DFT results

## Sr2CdAsSb (Cmc2_1, no. 36), under biaxial strain of +1.5% in the (010) plane
DFT (PBEsol) results
computed smallest direct gap: 0.326 eV